Within DFT (PBEsol), an AgCuAl4(11-20) slab (No. 156) (d_slab = 8.5 Å) is found to have a γ_surf of 1.2 J m-2.

A La(Ag)× center (6-fold site) in LaAg3Sb2 (No. 164) (36-atom supercell) was studied in HSE06 hybrid DFT (remark: doubtful: the moment doesn't fit the electron count, so bands are partly filled on this k-mesh), where its theoretical energy gap between occupied and unoccupied states equals 0.000 eV, its M_tot per cell equals 0.501 Bohr magnetons and its largest single-site spin moment (m_max) equals 0.044 Bohr magnetons.

A (311) film of NiSi2 (~15 Å thick) was studied in DFT-LDA, where its DOS near EF (about ±0.2 eV) equals 0.209 states/eV per atom.

Within optB88-vdW, Hf4TiVN4 (No. 8) is found to have a DOS near EF (about ±0.4 eV) of 0.456 states/eV per atom.

Ba3AsPO2Se6 (No. 156) was studied in B3LYP, where its volume equals 31 Å³/atom.

A neutral N interstitial in Ta4Al2CN (P-3m1) (32-atom cell, from the pure elements) was studied in HSE06 hybrid DFT (remark: doubtful: it includes the strain energy of another functional's geometry), where its defect formation enthalpy ΔHf equals -1.2 eV.

Within HSE06 hybrid DFT, a ScZn2(10-10) slab (No. 194) (d_slab = 13.5 Å) is found to have a DOS near EF (about ±0.2 eV) of 0.515 states/eV per atom.

an Y6In3O2(101) slab (No. 139) (d_slab = 4.6 Å) was studied in DFT (PBEsol), where its DOS near EF (about ±0.2 eV) equals 0.614 states/eV per atom.

Within r2SCAN meta-GGA, a S(Pd)× center in VPdS2 (No. 187) (36 atoms per supercell, pure elements as reference) is found to have a defect formation enthalpy ΔHf of 0.8 eV.

Within r2SCAN meta-GGA, Nb12Ga6B5C (P-31m) is found to have a formation enthalpy of -0.6 eV/atom.

Within DFT (PBEsol), Cs7Fe4F15 (P21/c) is found to have a formation enthalpy of -2.4 eV/atom.

A (010) film of Sr2PtI (≈9-Å-thick layer, indices in the ordered crystal's lattice basis) was studied in DFT (PBEsol), where its electron work function equals 2.5 eV.

A Pt(Ag) center in AgIF6 (No. 225) (substitution level 1/4) was studied in r2SCAN meta-GGA (remark: doubtful), where its average distance from the impurity site to the 6 nearest atoms equals 1.999 Å and its ΔV/V (per-atom volumes) equals -1.363 %.

NbRh (No. 10) was studied in OFR2, where its DOS near EF (about ±0.2 eV) equals 0.988 states/eV per atom.

The (010) surface of Ti4Fe2As3 (Amm2) (16.6 Å film) was studied in DFT (PBEsol), where its magnetic moment per atom equals 0.3 Bohr magnetons per atom.

Within DFT (PBEsol), a V(Fr)× center in FrYO2 (No. 194) (32 atoms per supercell, pure elements as reference) is found to have a defect formation enthalpy ΔHf of 2.1 eV.